Computed values

| Crystal | Space group | System | Method | Remark | Result | experimental value |
|---|---|---|---|---|---|---|
| Sr2Cu3ZnSn4 | C222 | Al substituting for Sn (site 1 of 3), 1 in 12 | vdW-DF3-opt1 | - | electronic density of states near the Fermi level (within about 0.4 eV) 0.363 states/eV per atom | - |
| IrSiTe | P21/c | (100) surface, 5.8 Å film | HSE | - | ionization energy 5.68 eV | - |
| Al₃Cu₂NiHf₂Sc(010) surface | #38 | 22.3 Å film | r²SCAN | - | average nearest-neighbor distance 2.533 Å; film thickness measured between the outermost atomic centers 20.92 Å; minimum atomic pair distance r_min 2.439 Å | - |
| NiRu₄(001) surface | #71 | 19.6 Å film | SevenNet-0 (machine-learned potential) | - | E_surf 3.21 J/m^2 | - |
| CuAu₃Mg | #15 | lithium substitutional on magnesium, 1 in 6 | PET-OMAD-S (machine-learned potential) | - | substitutional energy 0.23 eV | - |
| Cd₂Mg₂Se₃Te | #8 | neutral selenium vacancy (next to 1 Cd and 3 Mg), 32-atom cell, from the pure elements | MACE-MPA-0 (machine-learned potential) | - | formation energy E_f 3.63 eV | - |
| MoZrGe(001) surface | #62 | 8.3 Å film | HSE | - | calculated bandgap energy 0.00 eV | - |
| CuNpPO | #129 | neutral copper-on-phosphorus antisite, 32-atom cell | GGA-PBEsol | - | average nearest-neighbor outward relaxation at the defect site 0.067 Å; maximum atomic displacement in the host lattice 0.069 Å | - |
| SiS | Imma | - | HSE06+D3 | - | a 3.298 Å; lattice parameter b 3.932 Å; c 14.98 Å; crystallographic density Dx 2.057 g cm⁻³; average nearest-neighbor distance 2.143 Å; mean Si–neighbor distance (4 nearest neighbors) 2.254 Å | SiS (phase not stated): density = 1.85 g/cm³ |
| Al6PAs5 | C222 | neutral Al vacancy (next to 4 As), 48-atom cell | PBEsol+SOC | doubtful: the moment doesn't fit the electron count, so bands are partly filled on this k-mesh | total spin magnetic moment of the cell 2.637 μB; largest atomic spin magnetic moment 0.232 μB; largest orbital moment magnitude on any atom 0.002 μB | - |
| Ge₂N₂O | #36 | bromine substitutional on nitrogen, 1 in 16 | r²SCAN+SOC | - | substitutional energy 4.21 eV | - |
| GaBiO₃ | #14 | - | GGA-PBEsol | - | hole effective mass (harmonic mean over directions) 1.828 m0; G_VRH 30.88 GPa; E_VRH 78.71 GPa; Poisson's ratio νH in the Hill approximation 0.275; vL (polycrystal) 3.606 km s⁻¹ | - |
| Al₂Ga₂In₃As₇ | #119 | neutral aluminum-on-gallium antisite, 28-atom cell, from the pure elements | HSE | doubtful: it includes the strain energy of another functional's geometry | formation energy E_f -0.34 eV | - |
| SnPtMg₂ | #194 | - | GGA-PBEsol | - | electronic density of states near the Fermi level (within about 0.2 eV) 0.214 states/eV per atom | - |
| C54-titanium disilicide | - | erbium substitutional on titanium, 1 in 12 | GGA-PBEsol | - | electronic density of states near the Fermi level (within about 0.4 eV) 0.533 states/eV per atom; spin polarisation of the electronic states near the Fermi level -24.21 %; total spin magnetic moment of the cell 2.73 μB; largest atomic spin magnetic moment 2.691 μB | - |
| GaInSTe | #160 | - | HSE06+D3 | - | CBM effective mass 0.16 m0 | - |